Calculated properties

* aqueous cleavage of the Si-As bond of Si(OH)3-AsH2 (a cluster model of arsenic-doped silicon) by F⁻, 3 further explicit waters, etchant at 1 mol/L, associative path: ωB97M-V/C-PCM//B3LYP-D4 (remark: this method missed its lab check) Gibbs energy barrier at 25 °C (largest rise from the reactants or any minimum reached first) 34.7 kJ/mol, log10 of the Eyring rate per bond in s⁻¹ (25 °C, 1 mol/L of etchant) 6.7
* the aqueous cleavage of the Ge-H bond of Ge(OH)3-H by water, 3 further explicit waters, in pure water, associative path: DLPNO-CCSD(T)/CBS//B3LYP-D4 plus ωB97M-V/SMD solvation (remark: this method missed its lab check; ωB97M-V's barriers for Ge and SiGe are far above those from measured etch rates) Gibbs energy barrier at 25 °C (largest rise from the reactants or any minimum reached first) 160.9 kJ/mol, log10 of the Eyring rate per bond in s⁻¹ (25 °C, in pure water) -15.4
* aqueous Si-O scission with HF as the etching species (Si(OSiH3)(OH)2-OSiH3 cluster for SiO2), 1 further explicit water, etchant at 1 mol/L, an alternative to the lowest path found, associative path: LC-ωPBE-D3(BJ)/SMD//B3LYP-D4 (remark: this method missed its lab check) Gibbs energy barrier at 25 °C (largest rise from the reactants or any minimum reached first) 87.4 kJ/mol
* neutral hydrolysis of the Si-N bond in the silicon oxynitride cluster model Si(OSiH3)2(OH)-NHSiH3 in water, 3 further explicit waters, in pure water, associative path: PBE0-D3(BJ)/SMD//B3LYP-D4 (remark: this method missed its lab check; ωB97M-V's Si-N barriers are far below those from measured etch rates) Gibbs energy barrier at 25 °C (largest rise from the reactants or any minimum reached first) 76.5 kJ/mol, log10 of the Eyring rate per bond in s⁻¹ (25 °C, in pure water) -0.6
* aqueous oxidation of the Si-Si bond of Si(SiH3)(SnH3)(OH)-SiH3 (a cluster model of SiGeSn) by HO2⁻, 3 further explicit waters, etchant at 1 mol/L, multistep oxidation: PBE0-D3(BJ)/SMD//B3LYP-D4 (remark: this method missed its lab check; a lower path may exist) Gibbs energy barrier at 25 °C (largest rise from the reactants or any minimum reached first) 49.8 kJ/mol, log10 of the Eyring rate per bond in s⁻¹ (25 °C, 1 mol/L of etchant) 4.1
* aqueous cleavage of the Si-H bond of SiH(SiH3)2-H (a cluster model of silicon) by two HF, 3 further explicit waters, etchant at 1 mol/L, its parts already together, associative path: r²SCAN-D4/SMD//B3LYP-D4 (remark: this method missed its lab check) Gibbs energy barrier at 25 °C (largest rise from the reactants or any minimum reached first) 83.3 kJ/mol, log10 of the Eyring rate per bond in s⁻¹ (25 °C, 1 mol/L of preassociated etchant) -1.8
* aqueous cleavage of the Si-H bond of Si(OH)-H on an edge of a ten-atom cage cut from silicon and capped with H, as on a (100) face (a cluster model of silicon) by HF, 3 further explicit waters, etchant at 1 mol/L, an alternative to the lowest path found, associative path: LC-ωPBE-D3(BJ)/SMD//B3LYP-D4 (remark: this method missed its lab check) Gibbs energy barrier at 25 °C (largest rise from the reactants or any minimum reached first) 79.4 kJ/mol
* aqueous Ge-Si scission with HF as the etching species (GeHF2-SiH3 cluster for SiGe), 3 further explicit waters, etchant at 1 mol/L, an alternative to the lowest path found, associative path: DLPNO-CCSD(T)/CBS//B3LYP-D4 plus ωB97M-V/SMD solvation (remark: this method missed its lab check; ωB97M-V's barriers for Ge and SiGe are far above those from measured etch rates) Gibbs energy barrier at 25 °C (largest rise from the reactants or any minimum reached first) 210.1 kJ/mol
* reaction of the H2PO4⁻ anion with Si(OSiH3)F2–OSiH3 (model compound for SiO2) that cleaves the Si–O linkage in water, 3 further explicit waters, etchant at 1 mol/L, associative path: r²SCAN-D4/SMD//B3LYP-D4 (remark: this method missed its lab check) Gibbs energy barrier at 25 °C (largest rise from the reactants or any minimum reached first) 38.8 kJ/mol, log10 of the Eyring rate per bond in s⁻¹ (25 °C, 1 mol/L of etchant) 6.0
* the aqueous cleavage of the Si-O bond of Si(OH)3-OSi(OH)3 (a cluster model of SiO2) by two HF, 3 further explicit waters, etchant at 1 mol/L, its parts already together, an alternative to the lowest path found, associative path: ωB97M-V/C-PCM//B3LYP-D4 (remark: this method missed its lab check) Gibbs energy barrier at 25 °C (largest rise from the reactants or any minimum reached first) 53.6 kJ/mol
* the aqueous cleavage of the Si-Si bond of SiH3-SiH3 (a cluster model of silicon) by OH⁻, 3 further explicit waters, etchant at 1 mol/L, associative path: PBE0-D3(BJ)/SMD//B3LYP-D4 (remark: this method missed its lab check) Gibbs energy barrier at 25 °C (largest rise from the reactants or any minimum reached first) 53.5 kJ/mol, log10 of the Eyring rate per bond in s⁻¹ (25 °C, 1 mol/L of etchant) 3.4
* the aqueous cleavage of the In-O bond of In(OH)F(H2O)-OIn(OH)2(H2O) (a cluster model of In2O3) by acid hydrolysis with H3O⁺, 3 further explicit waters, etchant at 1 mol/L, hydrolysis: LC-ωPBE-D3(BJ)/SMD//B3LYP-D4 (remark: this method missed its lab check; the metal has fewer neighbors than in many solids, so may react far more easily than its film; the metal may hold too few waters; ωB97M-V's barriers on metals are below measured ones; forms with a further bridge, which can be much lower, were left out) Gibbs energy barrier at 25 °C (largest rise from the reactants or any minimum reached first) 54.0 kJ/mol, log10 of the Eyring rate per bond in s⁻¹ (25 °C, 1 mol/L of etchant) 3.3
* aqueous cleavage of the Si-O bond of SiH(OSiH3)2-OSiH3 (a cluster model of hydrogen silsesquioxane) by acid hydrolysis with H3O⁺, 3 further explicit waters, etchant at 1 mol/L, associative path: ωB97M-V/SMD//B3LYP-D4 (remark: this method missed its lab check; probably too high, as the hydronium must stay beside the bond) Gibbs energy barrier at 25 °C (largest rise from the reactants or any minimum reached first) 89.9 kJ/mol, log10 of the Eyring rate per bond in s⁻¹ (25 °C, 1 mol/L of etchant) -3.0, log10 of the second-order Eyring rate constant per bond in L mol⁻¹ s⁻¹ (25 °C, dilute limit) -3.0
* Ga-O hydrolysis step in acidic wet etching of Ga2O3 (modeled by the Ga(OH)2(H2O)-OGa(OH)2(H2O) cluster) with aqueous H3O⁺, 3 further explicit waters, etchant at 1 mol/L, hydrolysis: LC-ωPBE-D3(BJ)/SMD//B3LYP-D4 (remark: this method missed its lab check; the metal has fewer neighbors than in many solids, so may react far more easily than its film; the metal may hold too few waters; ωB97M-V's barriers on metals are below measured ones; forms with a further bridge, which can be much lower, were left out) Gibbs energy barrier at 25 °C (largest rise from the reactants or any minimum reached first) 33.5 kJ/mol, log10 of the Eyring rate per bond in s⁻¹ (25 °C, 1 mol/L of etchant) 6.9
* the aqueous cleavage of the Si-N bond of SiF2-NH in the ring SiF2NH(SiH2NH)2 (a cluster model of silicon nitride) by OH⁻, 3 further explicit waters, etchant at 1 mol/L, an alternative to the lowest path found, associative path: ωB97M-V/SMD//B3LYP-D4 (remark: this method missed its lab check; ωB97M-V's Si-N barriers are far below those from measured etch rates) Gibbs energy barrier at 25 °C (largest rise from the reactants or any minimum reached first) 53.5 kJ/mol
* attack of aqueous NH3 on Si(SiH3)3–H (molecular model of Si) with Si–H bond rupture, 3 further explicit waters, etchant at 1 mol/L, an alternative to the lowest path found, direct path with no adduct: LC-ωPBE-D3(BJ)/SMD//B3LYP-D4 (remark: this method missed its lab check) Gibbs energy barrier at 25 °C (largest rise from the reactants or any minimum reached first) 158.9 kJ/mol